## cubic SiC [F-43m, no. 216], Al substituting for Si at an intrinsic stacking fault (ISF) on (111), q = -1, with respect to the same defect in the bulk on the polar fault's low-energy side
r²SCAN (VASP) results
remark: not checked against measurements; uncertain by about 0.01 eV from the potential step across the fault
site energy (0.3 Å from the fault's middle towards the cation face, in hexagonal stacking): 0.040 eV
site energy (2.2 Å from the fault's middle towards the anion face, in hexagonal stacking): -0.029 eV
site energy (2.8 Å from the fault's middle towards the cation face, in cubic stacking): 0.178 eV
site energy (4.7 Å from the fault's middle towards the anion face, in cubic stacking): -0.013 eV
site energy (12.3 Å from the fault's middle towards the anion face, in cubic stacking): -0.001 eV

## a-Al2O3 slab with 7.2 surface OH per nm², MoCl5 adsorbed on a full inhibitor layer of acetic acid (bound by AcOH + OH* → C2H3O2* + H2O; 5.4 per nm²), less one molecule per cell,, 1.11 nm² surface unit cell, gas-phase pressure of 10 Pa
transition-state theory on rev-vdW-DF2//r²SCAN+rVV10 results
remark: not checked against measurements; one patch of a glass that a learned potential made; the reference layer relaxed to a lower form; the slab has a lower form; with estimated vibrations
log10 of the equilibrium fractional coverage by the intact molecule, ignoring reactions (400 °C): -8.4

## beryllium–phosphorus neutral-atom pair in isolation, energetically lowest electronic state obtained
scalar-relativistic r²SCAN results
highest occupied orbital energy (0.3 Å apart): -8.18 eV
highest occupied orbital energy (0.35 Å apart): -8.13 eV
highest occupied orbital energy (0.4 Å apart): -8.25 eV
highest occupied orbital energy (0.45 Å apart): -8.02 eV
highest occupied orbital energy (0.5 Å apart): -7.47 eV
highest occupied orbital energy (0.6 Å apart): -6.69 eV

## Si, N-B pair (N(Si)–B(Si)), ground-state structure at each charge state q
DFT-HSE06 results
relaxation volume (charge 0): -29.3 Å³
slope of the formation energy with tensile biaxial strain in the (001) plane (charge 0): 226 meV/%
slope of the formation energy with tensile strain under uniaxial stress along [110] (charge 0, minimum over orientations): 31 meV/%
slope of the formation energy with tensile strain under uniaxial stress along [110] (charge 0, maximum over orientations): 180 meV/%

## monoclinic InGaZnO4 [P2/m, no. 10], N-on-O substitution, ordered cations, ground-state configuration in each charge state
DD-r²SCAN results
remark: not checked against measurements
lowest principal value of the elastic dipole (positive if it expands the crystal) (charge -1, Fermi level at the valence band top): -0.5 eV
middle principal value of the elastic dipole (positive if it expands the crystal) (charge -1, Fermi level at the valence band top): 3.0 eV
highest principal value of the elastic dipole (positive if it expands the crystal) (charge -1, Fermi level at the valence band top): 3.5 eV

## hexagonal wurtzite Al0.75Sc0.25N with a cation-site Hf fraction of 8.33% and an anion-site C fraction of 8.33%, zero stress, one Al32Sc12Hf4C4N44 special quasirandom structure (SQS), single-domain
DFT-HSE06 results
remark: the same calculation in r2SCAN+rVV10 missed its lab check
piezoelectric constant d33: 19.7 pm/V
piezoelectric constant d31: -7.1 pm/V
piezoelectric constant d15: -1.9 pm/V
piezoelectric constant d33,f of a clamped film (along c): 11.54 pm/V

## NH3 adsorbed on bare Cu(110), coverage 0.93 per nm², intact
r²SCAN+rVV10 results
net Bader charge on the adsorbate: 0.10 e
work function change on adsorption: -0.82 eV

## gas-phase dissociative electron attachment e⁻ + TiCl3(NEt2) → TiCl3 + NEt2⁻
ωB97M-V//ωB97X-D3(BJ) results
remark: not checked against measurements
thermochemical threshold energy at 0 K: 2.25 eV